{"formula": "orthorhombic SnGeAs2Se2", "sg": "Pnna, orthorhombic", "xc": "PBEsol", "remark": "doubtful: it includes the strain energy of another functional's geometry", "ΔH_mix relative to GeAsSe (Pnna) and SnAsSe (Pnna) [meV atom⁻¹]": 5.916}
{"formula": "SnGe7As8Se8", "sg": "P2", "xc": "HSE06+D3(BJ)", "remark": "doubtful: it includes the strain energy of another functional's geometry", "ΔH_mix relative to GeAsSe (Pnna) and SnAsSe (Pnna) [meV atom⁻¹]": 3.704}
{"formula": "monoclinic Sn7GeAs8Se8", "sg": "P2, monoclinic", "xc": "HSE06+D3(BJ)", "remark": "doubtful: it includes the strain energy of another functional's geometry", "ΔH_mix relative to GeAsSe (Pnna) and SnAsSe (Pnna) [meV atom⁻¹]": 3.110}